First-principles data

TaSc3Ag6LaKO12 (space group P312), (11-20)-oriented surface / DFT (r2SCAN) / ionization potential: 5.2 eV
rubidium mercury phosphide Rb2HgP (space group R-3m), (0001)-oriented surface / r2SCAN+rVV10 / ionization potential: 4.1 eV
ordered GaSb0.5As0.5 (space group Pna21), (120)-oriented surface / r2SCAN+rVV10 / ionization potential: 4.9 eV
chalcopyrite SnZnSb2, (110)-oriented surface / r2SCAN+rVV10 / ionization potential: 4.7 eV
AsTeBr (space group F-43m), (110)-oriented surface / r2SCAN+rVV10 / ionization potential: 5.7 eV
Mg2SiO4 (space group Imma), (110) surface / DFT (r2SCAN) / ionization potential: 5.7 eV
MnAg2CO2F6 (space group C2/m), (20-1)-oriented surface / DFT (r2SCAN) / ionization potential: 7.1 eV
GeS2 (space group Cmcm), (130)-oriented surface / DFT (r2SCAN) / ionization potential: 5.5 eV
TaMn2Ba4SbO11F (space group Cmc21), (010)-oriented surface / DFT (r2SCAN) / ionization potential: 2.8 eV
lanthanum nickel antimonide LaNiSb (space group F-43m), (100)-oriented surface, spin-restricted / DFT (r2SCAN) / ionization potential: 3.4 eV
Li5BO4 (space group Pmmn), (021)-oriented surface / DFT (r2SCAN) / ionization potential: 3.5 eV
ordered In0.2Al0.8N (space group I-4), (120)-oriented surface / DFT (r2SCAN) / ionization potential: 5.6 eV
Na4SiTe4 (space group P-43m), (100) surface / DFT (r2SCAN) / ionization potential: 4.5 eV
platinum molybdenum oxide Pt2MoO7 (space group P21/c), (001)-oriented surface / DFT (r2SCAN) / ionization potential: 7.2 eV
Be4BC2N (space group R-3m), (01-12)-oriented surface / DFT (r2SCAN) / ionization potential: 4.5 eV
lanthanum scandium oxide La3ScO6 (space group R-3), (21-34)-oriented surface / DFT (r2SCAN) / ionization potential: 4.3 eV
praseodymium hydride PrH3 (space group Pmmn), (011)-oriented surface / DFT (r2SCAN) (remark: 4f levels left out) / ionization potential: 4.3 eV
Cs2ScInSn3 (space group Pnma), (101) surface / DFT (r2SCAN) / ionization potential: 2.7 eV
CuBS2 (space group C222), (101)-oriented surface / DFT (r2SCAN) / ionization potential: 5.5 eV
potassium vanadium sulfide K2V2S5 (space group C2/c), (11-1)-oriented surface / r2SCAN+rVV10 / ionization potential: 3.9 eV
CuBiP2Se6 (space group R-3), (0001)-oriented surface / r2SCAN+rVV10 / ionization potential: 6.0 eV
CaSiO3 (space group R-3), (11-20)-oriented surface / DFT (r2SCAN) / ionization potential: 6.2 eV
manganese iron fluoride MnFeF5 (space group P21/c), (001)-oriented surface / r2SCAN+U / ionization potential: 6.7 eV
hexagonal CdTe, (10-10)-oriented surface / r2SCAN+rVV10 / ionization potential: 5.5 eV [measured: CdTe (phase not stated): ionisation energy 5.78 eV (p-type, quoted as hole affinity)]
lithium aluminum fluoride Li3AlF6 (space group C2/m), (11-1)-oriented surface / DFT (r2SCAN) / ionization potential: 9.1 eV
AlScCO (space group R-3m), (01-12)-oriented surface / DFT (r2SCAN) / ionization potential: 3.6 eV
Cs-Au compound CsAu (space group P63/mmc), (10-10)-oriented surface / DFT (r2SCAN) / ionization potential: 4.7 eV [measured: CsAu (Pm-3m): ionisation energy 4 eV (photoemission threshold)]
antiperovskite SnCa3O, (110)-oriented surface / DFT (r2SCAN) / ionization potential: 1.9 eV
TlAgMoS4 (space group I-4), (100) surface / r2SCAN+rVV10 / ionization potential: 6.1 eV
Sr2As3O9I (space group P-3), (0001)-oriented surface / r2SCAN+rVV10 / ionization potential: 7.6 eV
arsenolite (As4O6) (space group Fd-3m), (111) surface / DFT (r2SCAN) / ionization potential: 7.1 eV
Zr2FeMnY2Ca2O12 (space group Cc), (010)-oriented surface / DFT (r2SCAN) / ionization potential: 5.2 eV